Calculated properties

Within r2SCAN+rVV10, the etch step (*Si)GeI3 + H(g) → *Si• + GeHI3(g) (H• breaking the last Ge-Si back bond, from the Ge side) on Si(111) with every top Si atom bearing a single H (in-plane supercell area: 1.15 nm2) (remark: not checked against measurements) is found to have an adsorption energy of the reactant in the initial state, negative when bound of -0.10 eV and a reaction energy at infinite separation of both reactants and products of -0.58 eV.